Computed values

According to ωB97X-D3(BJ), gaseous La(NMe2)2(OH)⁺ (doublet, cation of: bis(dimethylamido)(hydroxo)lanthanum) has a shortest centre–ligand La–N bond distance of 2.212 Å, a longest La–N distance from the central atom to a ligand of 2.571 Å, an interatomic distance d(La-O) of 2.124 Å, a nitrogen–lanthanum–nitrogen angle of 91 deg, a θ_min(N–La–O) of 98 deg and a ∠(N–La–O)_max of 109 deg.